Simulation summary

* amorphous HfO2 with 6.7 OH per nm², then modified (OH replaced by Cl: 6.7 per nm²), recoil ejection of HfCl from the surface, kick along the outward normal to the group HfCl as a whole with ligands that it shared with its neighbours, which has 3 Hf-O, 3 Hf-Cl and 1 Cl-Hf bonds to the surface and whose Hf lies 3.66 Å below the highest atom, 1.19 nm² cell at 0 K, one trajectory after a recoil of 15.38 eV, the departing fragment being the kicked atoms with any ligands that hung on them, less any that have broken away: r²SCAN molecular dynamics (remark: may be off, as the trajectory didn't conserve energy well; a learned potential made the glass) kinetic energy of the departing fragment along the surface normal at t = 15.21 fs 12.92 eV, kinetic energy of the departing fragment along the surface normal at t = 31.55 fs 9.12 eV, kinetic energy of the departing fragment along the surface normal at t = 48.88 fs 6.23 eV, kinetic energy of the departing fragment along the surface normal at t = 71.79 fs 4.09 eV, kinetic energy of the departing fragment along the surface normal at t = 101.95 fs 2.71 eV, kinetic energy of the departing fragment along the surface normal at t = 137.74 fs 1.86 eV